DFT results

crystal & space group & case & theory & substitution energy [eV] \\
\hline
Ca$_{2}$Cu$_{4}$AlGe$_{3}$ & #21 & $\mathrm{Ag_{Cu}}$ center (site 3 of 3), 1-in-12 replacement & PET-OMat-S (machine-learned potential) & 0.36 \\
Pt3Al & Pm-3m & Be substituting for Al, 1 in 8 & HSE06 & 2.02 \\